| crystal | symmetry | method | result |
|---|---|---|---|
| Cu3MgO4 | Pmm2 | r2SCAN | gap slope with pressure -6.2 meV/GPa; calculated gap slope with log volume 0.62 eV; calculated least direct gap slope with log volume 0.45 eV; log moment slope with log volume 0.13; hydrostatic bulk modulus 99.2 GPa |
| Ir$_{2}$TiSc | P4/mmm | r2SCAN | mean interband ε2 from 800 to 2500 nm 27 |
| ScZrCu2 | P4/mmm | r2SCAN | permittivity at 633 nm (ε1) -3.1; permittivity at 633 nm (ε2) 11 |
| half-Heusler BiPdTm | - | r2SCAN | nearest neighbours (Pd–Bi) 2.87 Å; nearest neighbours (Tm–Pd) 2.87 Å |